Computed values

Task: estimate the r²SCAN result for Ca₃Pd₉B₂Ge [P-3m1].
Answer: N(E) within ~0.4 eV of E_F 0.323 states/eV per atom

Q: What does PBEsol+SOC give for a (110)-oriented Ti₄CoZn₃ surface [P4/mmm] (d_slab = 4.3 Å)?
A: The N(E) within ~0.2 eV of E_F is 0.964 states/eV per atom, the maximum local spin moment is 0.923 μB and the maximum absolute local orbital moment is 0.017 μB.

Q: What does PBEsol give for Ag₃Br₂Cl₂ [P-1]?
A: The elastic Debye temperature θ_D is 156.8 K.

Task: estimate the r²SCAN result for a (010)-oriented α-RuP₄ surface (d_slab = 9.3 Å).
Answer: valence band maximum below the vacuum level 5.35 eV